Computed values

Within PBE+D3(BJ), a freestanding sheet of S2Ta (two monolayers stacked with a 180° twist, sulfur above tantalum) is found to have a density of states N(E) averaged over approximately E_F ± 0.2 eV of 0.748 states/eV per atom and a bilayer binding energy of 0.505 J/m².